DFT results

ωB97M-V//ωB97X-D3(BJ) predicts that the gas-phase dissociative ionization e⁻ + GaMe(SMe) → Ga(SMe)⁺ + CH3 + 2 e⁻ (remark: not checked against measurements) has a thermochemical threshold Eth(0 K) of 9.38 eV.
CCSD(T)//ωB97X-D3(BJ) predicts that the process e⁻ + CH2CN → CN + CH2⁻ (dissociative attachment, gas phase) (parent molecule: cyanomethyl radical) (remark: not checked against measurements) has a thermochemical threshold Eth(0 K) of 5.18 eV.
ωB97M-V//ωB97X-D3(BJ) predicts that the WF2⁺ + F + 2e⁻ channel in electron ionization of gaseous WF3 (remark: not checked against measurements; a ground state's spin is unsure) has a thermochemical threshold Eth(0 K) of 13.86 eV.
B2GP-PLYP-D3(BJ)//ωB97X-D3(BJ) predicts that the gas-phase dissociative ionization e⁻ + Si(OMe)3(OPh) → Si(OMe)2(OPh) + OCH3⁺ (rearranged) + 2 e⁻ (remark: not checked against measurements) has a thermochemical threshold Eth(0 K) of 12.49 eV.